DFT (r2SCAN) gives rhombohedral As$_{2}$BiMn$_{4}$ (R$\bar{3}$m, #166) a volume of 20.0 Å³/atom.

r2SCAN+U gives CuBeO2 (P-4m2) a net spin moment of 0.00 Bohr magnetons per atom.